First-principles data

CdInCsBr₆ in No. 149 / MACE-MPA-0 (machine-learned potential) (remark: without LO-TO splitting) / ω_max(Γ) 178 1/cm
ordered ZnS₀.₈Te₀.₂ in No. 82 / PET-OMat-S+D3(BJ) (machine-learned potential) (remark: without LO-TO splitting) / ω_max(Γ) 328 1/cm
In₄LaCa in No. 44, -1% uniaxial deformation along [100] / PBEsol (remark: without LO-TO splitting) / ω_max(Γ) 164 1/cm
ordered Cd₀.₂₅Zn₀.₇₅Se in No. 160, +2.4% equibiaxial strain in (11-20), other strain components zero / r2SCAN (remark: without LO-TO splitting) / ω_max(Γ) 221 1/cm